Computed values

crystal	symmetry	system	theory	remark	result
BaTiO3	P4mm, tetragonal	tetragonal perovskite cell, [101] tension, otherwise stress-free	DFT (PBEsol)	the same calculation in r2SCAN missed its lab check; in r2SCAN the structure is unstable, or nearly so, even before it's strained; the functionals may not fail in the same way; earlier instabilities weren't tested; the crystal gives way abruptly	ideal tensile strength σ_ideal at the first Cauchy stress maximum 9.51 GPa
HBr adsorbed on Si-terminated HfSi(210) (axes b < c < a)	-	-	r2SCAN+rVV10//rev-vdW-DF2	the same calculation in rev-vdW-DF2 missed its lab check on binding energies	Gibbs free energy change on adsorption (harmonic) at 200 °C and 10 Pa 0.41 eV; Gibbs free energy change on adsorption (harmonic) at 300 °C and 10 Pa 0.62 eV; Gibbs free energy change on adsorption (harmonic) at 400 °C and 10 Pa 0.83 eV
O/GaAs(110) with 17.7 O atoms nm⁻² adsorbed on the originally clean surface	-	in-plane supercell area: 1.35 nm2	r2SCAN+rVV10	a rebuilt layer, which a real surface needn't reach	initial mean Bader charge of surface Ga later bonded to 1 added O 0.73 e; mean Bader charge of surface Ga bonded to 1 added O, after modification 1.09 e; starting mean length of the surviving Ga–As back bonds at surface Ga to which 1 added O will be bonded 2.459 Å; mean Ga–As back-bond length after modification, intact back bonds of surface Ga bonded to 1 added O 2.471 Å
amorphous In-Ga-Zn oxide (In:Ga:Zn = 1:3:6)	-	Zn atom (neighbours O at 1.92, 1.95, 2.15 and 2.37 Å; nearest metal In at 2.81 Å; 1.94 Å from the defect) at an O vacancy with one H 2.8 Å away (charge 0; as H on metal; the missing O was bonded to 2 In, 1 Ga and 1 Zn; the metals nearest to the vacant site are In at 1.2 Å, Zn at 1.9 Å, Ga at 2.5 Å, In at 3.2 Å and Zn at 3.4 Å)	LAK on r2SCAN geometries	a learned potential made the glass; it may ionize in a larger cell; this form is never the stable one in HSE06	Ns↑ − Ns↓ in the atom's PAW sphere 0.029 electrons; on-site p spin magnetisation within the PAW radius 0.026 electrons; d component of the site-projected spin magnetisation (PAW sphere) 0.013 electrons
polar orthorhombic HfO2	Pca21, orthorhombic	O vacancy neighboring a Mg atom occupying a Hf lattice site (V_O–Mg_Hf), charge -1, spin 1/2, on the O site with 3 Hf at a mean 2.10 Å, about C1 symmetry, nucleus: O with 2 Hf at 2.00 to 2.08 Å and 1 Mg at 2.12 Å, 3.18 Å from the atom with the most spin	DD-PBE0 on HSE06 geometries	the electron may be partly the host's own; the sign means little, as η is near 1	CQ(¹⁷O) 0.97 MHz
interstitial hydrogen near the interfaces of Si3N4 with the two polar faces of Al0.25Ga0.75N	-	Si3N4 side of interface 2 between N-polar Al0.25Ga0.75N(000-1) and amorphous Si3N4, depth 5.7 Å, coordinated by 1 N in the +1 charge state and 1 Si in the -1 state	TASK	one site in one model; its rebonding leaves an atom further out short of a bond; the defect moves or rebonds away from this site; the H stays a proton, with its electrons on the stack's own atoms; its depth differs with its charge; the same calculation in HSE06 missed its lab check	effective electron correlation energy, U_eff, of the defect in charge state 0 -4.06 eV
ZrSe2-supported ZrSSe layer (S-Zr-Se upward) in AbC BaC registry	-	sites labeled bottom to top, uppercase for anions and lowercase for cations, strained to the same lattice parameter	rev-vdW-DF2	not checked against measurements	ΔV (top vacuum − bottom vacuum) -90.8 mV; interlayer shear frequency ωS in the rigid-layer model 13.7 cm^-1; rigid-layer compressional mode frequency 33.9 cm^-1
c-In2O3	-	interstitial F (F_i), μ_tot(q = +1) = 2 μB, μ_tot(q = 0) = 1 μB	HISS	the same atoms are lower as another defect; the host also self-traps holes; such values missed their lab check	vertical photoionization energy for hole emission from charge state +1 1.93 eV
gaseous IrCp(CO)(NH3)	-	name: ammine(carbonyl)(cyclopentadienyl)iridium	binary-encounter-Bethe (BEB) theory on G0W0 levels//ωB97X-D3(BJ)	not checked against measurements	Maxwellian electron-impact ionization rate coefficient at Te = 2 eV 2.9e-15 m³/s; Maxwellian electron-impact ionization rate coefficient at Te = 3 eV 1.4e-14 m³/s; Maxwellian electron-impact ionization rate coefficient at Te = 5 eV 5.9e-14 m³/s; Maxwellian electron-impact ionization rate coefficient at Te = 10 eV 2.3e-13 m³/s
Si2CN4	Aea2, orthorhombic	Zn atom occupying a C lattice site (Zn_C)	DD-RSH-CAM	-	full width at half maximum of the emission band at 300 K for hole capture at charge -2 0.72 eV
aqueous species Ce(C6H4NO2)(H2O)7²⁺	-	capped square antiprismatic, doublet, ligand bound by 1 carboxyl O and 1 ring N; ligand, in any protonation state: picolinate	B3LYP-D4/C-PCM with no outer waters	-	highest harmonic vibrational frequency 3846 cm^-1
substitutional Na on the Mo site in amorphous MoN	-	averaged over the different sites	RPBE on r2SCAN geometries	not checked against measurements; a learned potential made the glass; some hops end in hardly any well; only 1 site gave a value; sites were chosen for an easy hop of the host's atom	vacancy-hop activation energy relative to Mo self-diffusion (migration barrier difference minus binding energy) -2.07 eV
zinc-blende SiGe	F-43m	Ir on Si's site, an ordered alloy, net spin 0 μB at charge +1 and 1 μB at charge 0	DD-r2SCAN	such values missed their lab check	emission bandwidth at 0 K for electron capture by a center of charge +1 0.09 eV; full width at half maximum of the emission band at 0 K for hole capture at charge 0 0.09 eV
V2AlC	P63/mmc, hexagonal	interstitial Cl (Cl_i), ground-state configuration, Cl adjacent to 3 Al and 2 V	r2SCAN meta-GGA	-	nearest Cl–Al separation 2.22 Å; nearest Cl–V separation 2.24 Å; shortest distance from Cl to any Al site of the undistorted host lattice 1.67 Å
Si(111) capped by a monolayer of H, one on each topmost Si	-	etch step Cl2(g) → Cl (on a further Si) + Cl (on a further Si), with the surface's Si-Si and Si-Si parted, and Si-H formed (the first reaction of Cl2 near the Ge-Si back bond of (*Si)GeCl3), in-plane supercell area: 1.15 nm2	RPBE//r2SCAN+rVV10	not checked against measurements	reactant adsorption energy before reaction (negative means binding) 0.27 eV; product energy with respect to the separated reactants -0.11 eV
conversion of adsorbed 1,3-cyclohexadiene into cyclo[CH2CHCHCHCHCH]* and H* on Ir(111) precovered with 2.9 PF3/nm²	-	1.03 nm² cell, chd: 1,3-cyclohexadiene	harmonic transition-state theory on optB88-vdW//rev-vdW-DF2	the same calculation in rev-vdW-DF2 missed its lab check on clean surfaces' barriers; may be too fast, as any rise to the separated fragments isn't counted	log₁₀ of the forward rate constant kf (s⁻¹) at 200 °C 6.5; log₁₀ of the forward rate constant kf (s⁻¹) at 300 °C 7.7; log₁₀ of the forward rate constant kf (s⁻¹) at 400 °C 8.5